DFT results

According to EAM (force field), Al₃Ag₄ (space group Immm) (+1% isotropic strain within the (001) plane) (remark: doubtful: it relaxed to a cell whose proportions differ from the given one's by over 8%) has an E_strain of 1.534 meV atom⁻¹ and an average in-plane stress (σxx + σyy)/2 (tensile > 0) of 1.423 GPa. According to Stillinger-Weber (force field), CdZnSe2 (space group P-4m2) (+2% biaxial strain in the (001) plane) has a volume per atom of 26 A^3/atom.